Computed values

crystal & symmetry & theory & remark & result \\
\hline
monoclinic La1 Nb1 O6 Ra2 & #12 & DFT-HSE06 & - & calculated least direct gap 4.52 eV; calculated band gap with spin-orbit coupling 4.46 eV; calculated least direct gap with spin-orbit coupling 4.52 eV \\
triclinic C$_{20}$H$_{18}$CdN$_{8}$O$_{10}$ & #2 & DFT-HSE06 & - & calculated least direct gap 2.52 eV; calculated band gap with spin-orbit coupling 2.46 eV \\
rhombohedral Sm1 Te2 Tl1 & #166 & DFT-HSE06 & 4f levels left out & calculated least direct gap 1.82 eV; calculated band gap with spin-orbit coupling 0.81 eV; calculated least direct gap with spin-orbit coupling 1.65 eV \\
Nd2HgO4 & C2/m & DFT-HSE06 & 4f levels left out & calculated least direct gap 3.85 eV; calculated band gap with spin-orbit coupling 3.76 eV; calculated least direct gap with spin-orbit coupling 3.85 eV \\
PbCrF5 & C2/c & DFT-HSE06 & - & calculated least direct gap 4.95 eV; calculated band gap with spin-orbit coupling 4.86 eV \\
trigonal Br8 Mg2 Na1 Rb3 & #164 & r²SCAN+rVV10 & - & calculated least direct gap 4.74 eV \\
orthorhombic Ag3 Cs1 Pr2 Te5 & #63 & DFT-HSE06 & 4f levels left out & calculated least direct gap 1.74 eV; calculated band gap with spin-orbit coupling 1.35 eV; calculated least direct gap with spin-orbit coupling 1.55 eV \\
orthorhombic F1 S1 Sr1 & #64 & GW (G₀W₀@r²SCAN) & - & calculated least direct gap 4.39 eV; quasiparticle weight at valence top 0.79; quasiparticle weight at conduction bottom 0.80; calculated band gap with spin-orbit coupling 3.88 eV; calculated least direct gap with spin-orbit coupling 4.39 eV \\
C8H16CdCl4N6 & P-1 & r²SCAN+rVV10 & - & calculated least direct gap 3.84 eV \\
orthorhombic Au1 La1 O2 & #71 & DFT-r2SCAN & - & calculated least direct gap 1.58 eV; calculated band gap with spin-orbit coupling 1.36 eV \\
rhombohedral H3 Rb1 & #160 & DFT-HSE06 & - & calculated least direct gap 4.52 eV; calculated band gap with spin-orbit coupling 4.37 eV \\
CH6Br3CaP & P1 & r²SCAN+rVV10 & - & calculated least direct gap 4.94 eV \\
cubic Hg1 Ir2 S4 & #227 & DFT-HSE06 & - & calculated least direct gap 1.99 eV; calculated band gap with spin-orbit coupling 1.79 eV; calculated least direct gap with spin-orbit coupling 1.92 eV \\
trigonal Ag1 Cd1 F6 Ga1 & #163 & DFT-HSE06 & - & calculated least direct gap 3.67 eV; calculated band gap with spin-orbit coupling 3.59 eV \\
monoclinic Ca2 O9 P2 Ti1 & #9 & DFT-HSE06 & - & calculated least direct gap 4.62 eV; calculated band gap with spin-orbit coupling 4.62 eV \\
rhombohedral F6 Sn1 Sr1 & #148 & DFT-HSE06 & - & calculated least direct gap 7.66 eV; calculated band gap with spin-orbit coupling 7.61 eV; calculated least direct gap with spin-orbit coupling 7.64 eV \\
rhombohedral Li3 S8 V1 Y3 & #166 & DFT-HSE06 & - & calculated least direct gap 1.64 eV \\
monoclinic O5 Pb1 U1 Zn1 & #15 & DFT-HSE06 & - & calculated least direct gap 3.61 eV; calculated band gap with spin-orbit coupling 3.34 eV; calculated least direct gap with spin-orbit coupling 3.41 eV \\
orthorhombic Ba2 Bi2 Ca1 & #72 & DFT-HSE06 & - & calculated least direct gap 1.10 eV; calculated band gap with spin-orbit coupling 0.77 eV; calculated least direct gap with spin-orbit coupling 0.77 eV \\
orthorhombic Ga1 O5 Sc1 Sr2 & #46 & GW (G₀W₀@r²SCAN) & - & calculated least direct gap 5.16 eV; quasiparticle weight at valence top 0.77; quasiparticle weight at conduction bottom 0.84; calculated band gap with spin-orbit coupling 5.15 eV; calculated least direct gap with spin-orbit coupling 5.16 eV \\
langasite-type Ca$_{3}$Ga$_{3}$TaSi$_{2}$O$_{14}$ & - & DFT-r2SCAN & - & calculated least direct gap 4.85 eV; calculated band gap with spin-orbit coupling 4.74 eV \\
triclinic C$_{12}$H$_{8}$Br$_{2}$CoN$_{4}$ & #2 & DFT-HSE06 & - & calculated least direct gap 3.22 eV \\
orthorhombic Cs1 Lu1 Mg1 Se3 & #63 & DFT-HSE06 & - & calculated least direct gap 3.42 eV; calculated band gap with spin-orbit coupling 3.21 eV; calculated least direct gap with spin-orbit coupling 3.30 eV \\
orthorhombic Ag2 Ba1 Hf1 S4 & #23 & DFT-HSE06 & - & calculated least direct gap 2.23 eV; calculated band gap with spin-orbit coupling 1.82 eV; calculated least direct gap with spin-orbit coupling 2.22 eV \\